Computed values

PBEsol predicts that HfPd2Si (P63/mmc) has a compression modulus of 187 GPa.
optB86b-vdW predicts that Mg2NbPd3 (P4/mmm) has a compression modulus of 129 GPa.
PBEsol gives Sc2Ni2Zn (Immm) a compression modulus of 118 GPa.
PET-OMAD-S (machine-learned potential) predicts that ordered InP0.6Sb0.4 (R3m) has a compression modulus of 53 GPa.
PBEsol predicts that NbW5V2 (I4/mmm) has a compression modulus of 275 GPa.
HSE06 predicts that K4SiCN4 (C2/m) has a compression modulus of 27 GPa.
PET-OMat-S (machine-learned potential) gives Hf2CuNi3Al2 (P-4m2) a compression modulus of 153 GPa.
PET-OMat-S (machine-learned potential) gives Co5NiAl2 (I4/mmm) a compression modulus of 170 GPa.
PET-MAD-S 1.6 (machine-learned potential) predicts that In2GaPAs2 (I-4m2) has a compression modulus of 60 GPa.
PBEsol gives Na2AgAuF8 (Fmmm) a compression modulus of 33 GPa.
PBEsol gives KNaHfF6 (P312) a compression modulus of 21 GPa.
HSE06 predicts that Nb2Ru6B (Fm-3m) has a compression modulus of 309 GPa.